We ran RPBE//rev-vdW-DF2 on the reaction Al(CH3CH(CH2)CH3)2(N(CH3)2)* → Al(CH3CH(CH2)CH3)2* + N(CH3)2* on Al/Sc-terminated Al3Sc(111) (remark: this method puts whole depositions too far uphill) and found that its reaction energy at infinite separation of the adsorbed species is -0.11 eV.
When the reaction iPrOH → OiPr* + H* (by O-H scission, opening one of the surface's Si-O bonds; iPrOH = isopropanol) on methylated amorphous SiO2 (a model of SiOCH), with 2.8 Si-CH3 and 1.4 OH per nm² (1.45 nm² cell) is calculated with HSE06-D3(BJ)//r²SCAN+rVV10 (remark: not checked against measurements; one patch of a glass that a learned potential made; the slab may have a lower form), the reaction energy from the separated reactants to the adsorbed products is -0.14 eV.
When CH3F* → CH3* + F* on Mo(111) is calculated with r²SCAN+rVV10//rev-vdW-DF2 (remark: not checked against measurements), the reaction energy at infinite separation of the adsorbed species is -2.31 eV.
We ran optB88-vdW//r²SCAN+rVV10 on the reaction [C6H6N]* + MoCl5 → Cl* + [C6H6N]MoCl4 at a full inhibitor layer of aniline (bound by aniline + OH* → C6H6N* + H2O; 4.5 per nm²), less one molecule per cell, on amorphous Al2O3 with 7.2 OH per nm² (1.11 nm² cell) (remark: not checked against measurements; one patch of a glass that a learned potential made; the slab has a lower form) and found that its overall reaction energy, separated reactants to separated products is -0.40 eV.
When the elementary step SiH3OCH(CH2N(CH3)2)(CH3)* → SiH3* + dmap* over Ni(111) (dmap: 1-dimethylamino-2-propoxide) is calculated with optB88-vdW//rev-vdW-DF2 (remark: not checked against measurements), the reaction energy at infinite separation of the adsorbed species is -1.39 eV.
When the reaction [C2H3O2]* + Ru(tmm)(CO)3 → [C2H3O2]Ru(tmm)(CO)2* + CO (Ru(tmm)(CO)3 = tricarbonyl(trimethylenemethane)ruthenium) at a full inhibitor layer of acetic acid (bound by AcOH → C2H3O2* + ½ H2; 7.6 per nm²) on bare Ru(0001) slab (1.57 nm² periodic slab model) is calculated with rev-vdW-DF2//r²SCAN+rVV10 (remark: not checked against measurements), the reaction energy from the separated reactants to the adsorbed products is 1.48 eV and the overall reaction energy, separated reactants to separated products is 1.60 eV.
When the surface reaction TiI4(ads) + SiH3(ads) → TiI3(ads) + SiH3I(ads) on Si-terminated C54 TiSi2(111) is calculated with r²SCAN+rVV10//rev-vdW-DF2 (remark: this method puts whole depositions too far uphill; a pose with a barely broken bond is lower), the reaction energy at infinite separation of the adsorbed species is -0.03 eV.
When the reaction Hf(NMe2)4 → C8H23HfN4* + H* (by C-H scission; Hf(NMe2)4 = tetrakis(dimethylamido)hafnium) at a full inhibitor layer of 3-hexyne (bound by hexyne → C6H9* + ½ H2; 2.7 per nm²) on bare Cu(111) slab (1.48 nm² periodic slab model) is calculated with r²SCAN+rVV10 (remark: not checked against measurements; a product has no bond to the surface, and might desorb; the inhibitors move aside, over an unknown barrier), the reaction energy from the separated reactants to the adsorbed products is 0.73 eV.
We ran r²SCAN+rVV10 on the reaction O-H* + O-InMe2* → (O)2InMe* + CH4 (later ligand exchange; following O-H* + InMe3 → O-InMe2* + CH4; the grafted In is bonded to one O and one OH of the surface) on hydroxylated rutile SnO2(110), with 4.7 terminal OH and 4.7 bridging OH per nm² (1.29 nm² cell) (remark: not checked against measurements; sensitive to the slab's thickness) and found that its ΔE to the non-interacting products (reaction energy) is -0.35 eV, its reaction energy ΔE before by-product desorption, products adsorbed is -0.55 eV and its desorption energy of the volatile product is 0.19 eV.
We ran ωB97M-V//r²SCAN+rVV10 on the etch step *ZrF2 + HF(g) → *ZrF2-F + H (on 1 O) (HF splitting its H-F bond) on fluorinated monoclinic ZrO2(001), with 7.5 bridging F per nm² (in-plane supercell area: 1.07 nm2) (remark: not checked against measurements) and found that its E(product) − E(separated reactants) is -1.53 eV.
We ran HSE06-D3(BJ)//r²SCAN+rVV10 on the etch step (*Si)SiF3 + F(g) → *Si• + SiF4(g) (F• breaking the last Si-Si back bond; once the site has reacted with 2 F2; Ge in place of one of the site's Si neighbours) on Si(100)-(2×1) passivated with one F per dimer atom (two per dimer) (in-plane supercell area: 1.18 nm2) (remark: not checked against measurements; its electronic state is in doubt) and found that its reaction energy to the adsorbed products, referenced to the separated reactants, excluding desorption is -4.55 eV and its energy to desorb the gaseous product is 0.43 eV.
We ran r²SCAN+rVV10 on the reaction C4H9S* → C4H9* + S* at a full inhibitor layer of butanethiol (bound by BuSH → C4H9S* + ½ H2; 5.6 per nm²) on pristine TiN(100) (1.78 nm² periodic slab model) (remark: this method missed its lab check on layers' densities and losses; the products may lie far above their lowest places) and found that its heat of reaction at the DFT energy level (ΔE), to adsorbed products is 2.11 eV.
When Al(CH3CH(CH2)CH3)2Br* → Al(CH3CH(CH2)CH3)2* + Br* on the Al-terminated γ-TiAl(110) surface is calculated with optB88-vdW//rev-vdW-DF2 (remark: this method puts whole depositions too far uphill), the reaction energy at infinite separation of the adsorbed species is 0.08 eV.
We ran RPBE//rev-vdW-DF2 on the elementary step SiCl2F* → SiClF* + Cl* at the Co/Si-terminated (100) surface of CoSi (remark: not checked against measurements) and found that its reaction energy at infinite separation of the adsorbed species is 0.30 eV.
We ran optB88-vdW//rev-vdW-DF2 on the reaction CH2CHO* + O* → CH2CO* + OH* on Ir(111) (remark: not checked against measurements) and found that its reaction energy at infinite separation of the adsorbed species is -0.07 eV.
We ran RPBE//rev-vdW-DF2 on the reaction MoHCp2* → MoH(Cp)* + (Cp)* on Si-terminated tetragonal MoSi2(112) (remark: this method puts whole depositions too far uphill; the surface itself rearranges) and found that its reaction energy at infinite separation of the adsorbed species is -1.64 eV.
When NH3* + O* -> NH2* + OH* on Al/Rh-terminated RhAl (110) is calculated with RPBE//rev-vdW-DF2 (remark: not checked against measurements), the reaction energy at infinite separation of the adsorbed species is 0.38 eV.
We ran rev-vdW-DF2 on the reaction ring-C6* → chain-C6* on Rh(111) (chain-C6: a chain of bare carbon atoms, ring-C6: a ring of bare carbon atoms) (remark: not checked against measurements) and found that its reaction energy at infinite separation of the adsorbed species is -0.28 eV.
When SiBrCH3* → CH3* + SiBr* on Si-terminated TaSi2(10-12) is calculated with RPBE//rev-vdW-DF2 (remark: not checked against measurements), the reaction energy at infinite separation of the adsorbed species is -0.17 eV.
We ran rev-vdW-DF2//r²SCAN+rVV10 on the ligand transfer F* + SiHCl(CH3)2 → Cl* + SiHF(CH3)2, which hands Cl to a top Al atom (originally bonded to 5 F) on α-AlF3(01-12) at its fivefold site (1.92 nm² cell) (remark: not checked against measurements; the ligand ends on another atom) and found that its overall reaction energy, separated reactants to separated products is -0.01 eV and its energy to desorb the gaseous product is 0.69 eV.
We ran RPBE//rev-vdW-DF2 on surface decomposition of COOH* to CO2* + H* on the Si termination of tetragonal-phase WSi2(112) (remark: not checked against measurements) and found that its reaction energy at infinite separation of the adsorbed species is -0.85 eV.
We ran rev-vdW-DF2 on r²SCAN+rVV10 geometries on the reaction Si-Si + HF → Si-F + H-Si of one molecule with one Si-Si bond in hydrogenated amorphous Si network (H12Si108) in which 10% of the atoms are H (at one 2.43 Å bond picked for a low product, with the attacked Si bonded to 4 Si, and the leaving Si to 4 Si at angles of 62°, 91° and 119° to the bond) (remark: the same calculation in r2SCAN+rVV10 missed its lab check on reaction energies; a learned potential made the glass; some cells of the glass have a lower form) and found that its reaction energy relative to the gas-phase molecule and the pristine glass (negative = exothermic) is -2.05 eV.
We ran r²SCAN+rVV10 on the reaction HfCp(NMe2)3 → C11H22HfN3* + H* (by C-H scission; HfCp(NMe2)3 = (cyclopentadienyl)tris(dimethylamido)hafnium) at a full inhibitor layer of (dimethylamino)trimethylsilane (bound by SiMe3(NMe2) → SiC5H14N* + ½ H2; 2.0 per nm²), less one molecule per cell, on bare W(110) (1.48 nm² cell) (remark: not checked against measurements) and found that its reaction energy from the separated reactants to the adsorbed products is -2.89 eV.
When the formation of SiH2* and iPr-AMD* from SiH2N(C(CH3)(NCH(CH3)2))(CH(CH3)2)* on δ-Ni2Si(100) terminated by nickel (unit cell edges b < a < c) (iPr-amd: N,N'-diisopropylacetamidinate) is calculated with RPBE//rev-vdW-DF2 (remark: not checked against measurements), the reaction energy at infinite separation of the adsorbed species is 0.19 eV.
We ran ωB97M-V//r²SCAN+rVV10 on the etch step *Hf + *OH + HF(g) + NH3(g) → *Hf-F + H2O(g) + NH3(g) (HF turning OH into H2O, with NH3 as the proton's relay) on hydroxylated monoclinic HfO2(-111) slab with surface densities of 2.3 terminal OH, 2.3 bridging OH and 2.3 H2O per nm² (in-plane supercell area: 1.31 nm2) (remark: not checked against measurements; the product is barely a minimum) and found that its reaction energy to the adsorbed products, referenced to the separated reactants, excluding desorption is -1.96 eV.
When the reaction Si-O + H2 → Si-H + H-O of one molecule with one Si-O bond in fluorosilicate glass (SiOF) with 7% F (modelled as Si36F8O68) (at one 1.62 Å bond picked as typical, with the attacked Si bonded to 4 O, and the leaving O to 2 Si at an angle of 128° to the bond) is calculated with PBE0-D3(BJ) on r²SCAN+rVV10 geometries (remark: the same calculation in r2SCAN+rVV10 missed its lab check on reaction energies; the glass is a bond-switching model), the reaction energy relative to the gas-phase molecule and the pristine glass (negative = exothermic) is 1.15 eV.
When the formation of MoCl* and HCl* from MoCl2* and H* on the (001) facet of β-Mo2N terminated by both molybdenum and nitrogen is calculated with r²SCAN+rVV10//rev-vdW-DF2 (remark: this method puts whole depositions too far uphill), the reaction energy at infinite separation of the adsorbed species is 2.45 eV.
When the reaction H* + H* → H2(g) (recombinative desorption) at neighbouring atoms of two dimers in one row (Si-H and Si-H) on Si-terminated Ge(001)-(2×1), clean apart from the reaction site, with Si as the top atomic layer (2.56 nm² simulation cell) is calculated with r²SCAN+rVV10 (remark: not checked against measurements; a bare dimer is flat rather than buckled in some state; a state with two lone dangling bonds may have a lower, spin-polarized form), the ΔE to the non-interacting products (reaction energy) is 1.98 eV and the reaction energy ΔE before by-product desorption, products adsorbed is 2.07 eV.
When the reaction O-H* + InMe3 → O-InMe2* + CH4 (first ligand exchange) on hydroxylated anatase TiO2(001), with 4.7 terminal OH per nm² (1.28 nm² cell) is calculated with RPBE//r²SCAN+rVV10 (remark: not checked against measurements; other bonds change too), the reaction energy ΔE, separated reactants → separated products is -1.29 eV, the reaction energy to the adsorbed product state, referenced to the separated reactants, before desorption is -1.15 eV and the desorption energy of the volatile product is -0.15 eV.
We ran rev-vdW-DF2 on the reaction Al(acac)I* → Al(acac)* + I* on Al/Ni-terminated NiAl(110) (acac: acetylacetonate) (remark: this method puts whole depositions too far uphill) and found that its reaction energy at infinite separation of the adsorbed species is 0.06 eV.